Calculated properties

Crystal & Case & Theory & Remark & Adsorption energy (negative if bound) [eV] \\
\hline
Mo(C6H6)2 on non-crystalline SiO2 with 2.1 O–SiMe3 and 2.1 OH per nm² & coverage 0.69 per nm², intact & rev-vdW-DF2//r²SCAN+rVV10 & not checked against measurements; one small patch, and a learned potential made the glass; the surface is metastable, as it has a lower form & -0.74 \\